Crystal & Space group & Case & Functional & Remark & Result \\
\hline
rhombohedral HgS$_{3}$SeZn$_{3}$ & R3m & - & PBEsol & doubtful & mean clamped-ion dielectric constant 7.546; static refractive index n(0) averaged over directions 2.747 \\
Sr2AgAuO4 & C2/m & - & r²SCAN+D4 & doubtful & mean clamped-ion dielectric constant 8.281; static refractive index n(0) averaged over directions 2.878 \\
tetragonal BeMgS$_{4}$Zn$_{2}$ & P$\bar{4}$2m & - & LDA & - & mean clamped-ion dielectric constant 5.489; static refractive index n(0) averaged over directions 2.343; extraordinary minus ordinary refractive index -0.001 \\
orthorhombic Pb$_{4}$Se$_{5}$Sr & Immm & - & PBEsol & doubtful & mean clamped-ion dielectric constant 16.01; lattice thermal conductivity at 300 K, averaged over x, y and z 1.328 W/(m K); lattice thermal conductivity (κ$_{xx}$ + κ$_{yy}$ + κ$_{zz}$)/3 at 300 K with one isotope per element 1.332 W/(m K); static refractive index n(0) averaged over directions 4.001 \\
tetragonal HgPbS$_{4}$Zn$_{2}$ & I$\bar{4}$2m & - & PBEsol & - & mean clamped-ion dielectric constant 7.656; static refractive index n(0) averaged over directions 2.767 \\
tetragonal Cu$_{2}$Se$_{4}$ZnZr & I$\bar{4}$2m & +4.5% shear strain between [001] and [100] & PBEsol & doubtful & mean clamped-ion dielectric constant 10.64; static refractive index n(0) averaged over directions 3.262 \\
orthorhombic AtCl$_{2}$Li$_{3}$ & Imm2 & -1.2% biaxial strain in the (001) plane & r²SCAN+D3(BJ) & - & mean clamped-ion dielectric constant 2.904; static refractive index n(0) averaged over directions 1.704 \\
monoclinic BiGaGe$_{2}$Se$_{5}$ & Cm & - & PBEsol & doubtful & mean clamped-ion dielectric constant 21.22; static refractive index n(0) averaged over directions 4.606 \\